First-principles data

At the DFT (r2SCAN) level, Al5SrSi in P4/mmm, #123 shows an enthalpy of formation of 0.10 eV atom⁻¹.
At the hybrid DFT (HSE06) level, CaNaKSiS4 in P21212, #18 shows an enthalpy of formation of -1.45 eV atom⁻¹.
According to DFT (r2SCAN), Sc2BiO2 in I4/mmm, #139 has an enthalpy of formation of -2.78 eV atom⁻¹.
According to r2SCAN+D4, TiSe5 in P21/m has an enthalpy of formation of -0.62 eV atom⁻¹.
At the DFT (r2SCAN) level, RuSi3B4C3 in P3m1, #156 shows an enthalpy of formation of -0.04 eV atom⁻¹.
At the DFT (r2SCAN) level, NiGaGe in F-43m shows an enthalpy of formation of -0.27 eV atom⁻¹.
According to DFT (r2SCAN), In3Mg3Pb3Na2KSe12 in Imma, #74 has an enthalpy of formation of -0.99 eV atom⁻¹.
At the vdW-DF-cx level, YGeH in Cmcm shows an enthalpy of formation of -0.82 eV atom⁻¹.